Simulation summary

TM predicts that Ba2AlBiO6 (Fm-3m) has an atomic volume of 13.5 Å³ per atom.